Calculations on Pb incorporated on the Sn sublattice (next to 6 S) in Nb1 S3 Se1 Sn1 [P3m1, trigonal] (1 in 6) with r2SCAN+D3(BJ) yield a lattice parameter a of 3.571 angstrom, a unit-cell edge length c of 23.90 angstrom, an average distance from the dopant site to its 6 nearest neighbors of 2.628 angstrom and a volume change per atom of 0.540 %. With r2SCAN, we obtain for Hf2 Nb1 Pd9 [P4/mmm, tetragonal] a mean density of states in a window of roughly ±0.4 eV centred on E_F of 0.728 states/eV per atom. Calculations on Co2 Si1 Y5 [Fmmm, orthorhombic] with HSE06 yield a mean density of states in a window of roughly ±0.4 eV centred on E_F of 0.674 states/eV per atom. Calculations on Au1 Zn2 Zr1(110) [F-43m, cubic] (9.1 Å film) with r2SCAN yield a mean density of states in a window of roughly ±0.2 eV centred on E_F of 0.456 states/eV per atom. Calculations on Dy1 O2 Rb1(11-20) [R-3m, rhombohedral] (3.5 Å film) with r2SCAN yield a conduction band minimum below the vacuum level of 1.3 eV. With SevenNet-l3i5 (machine-learned potential), we obtain for L12 YbTl3(111) (5.4 Å film) a surface energy of 0.3 J/m2. With PET-MAD-S 1.6 (machine-learned potential), we obtain for Ge1 Si3 Ti2 [C2, monoclinic] a ΔE_f of -0.5 eV per atom. Calculations on In incorporated on the Sr sublattice in Al4 O7 Sr1 [C2/c, monoclinic] (1 in 4) with PBEsol yield a calculated largest eigenvalue gap in the neighborhood of the Fermi level of 1.914 eV and a calculated HOMO-LUMO gap of 0.069 eV. When Al4 O7 Sr1 (C2/c) is measured, the optical gap is 5.11 eV (powder, doped with 15% Dy3+, combustion synthesis, UV absorption). Calculations on P substituting for N (next to 2 Fe) in Ca2FeN2 [C2/m] (1 in 12) with r2SCAN+rVV10 (remark: not the ground state; doubtful: it includes the strain energy of another functional's geometry) yield an energy of substitution of 0.8 eV. Calculations on Cr1 Ir2 Rh1(100) [I-4m2, tetragonal] (3.8 Å film) with PBEsol yield a mean density of states in a window of roughly ±0.2 eV centred on E_F of 1.328 states/eV per atom and a spin polarization around the Fermi energy of 27.17 %. Calculations on a (001) surface slab of Ag4 Au1 (about 10 Å thick ({100} on the underlying cubic axes)) with HSE06 yield a calculated E_g of 0.0 eV. Calculations on Au5 Cu4 Ge1(101) [P4/mmm, tetragonal] (6.1 Å film) with PBEsol yield a vacuum work function of 4.7 eV. With SG4, we obtain for Hf5 Ru6 Ta1(001) [Immm, orthorhombic] (6.8 Å film) (remark: doubtful: it includes the strain energy of another functional's geometry) a surface energy of 2.5 J/m2. With r2SCAN, we obtain for a neutral Zn monovacancy in Mg2 Pd4 Y1 Zn1 [R-3m, rhombohedral] (32-atom cell) an average nearest-neighbor outward relaxation at the defect site of -0.006 angstrom and a max. displacement of host atoms of 0.157 angstrom. Calculations on Au substituting for V in Ca3V2O8 [C2/m] (1 in 8) with PBEsol yield a net spin magnetization integrated over the cell of 2 μ_B and a largest local spin magnetic moment μ_spin of 0.426 μ_B. Calculations on B incorporated on the P sublattice in Cu1 N2 P1 [I-42d, tetragonal] (1 in 8) with HSE06 (remark: doubtful: it includes the strain energy of another functional's geometry) yield an energy of substitution of 1.1 eV.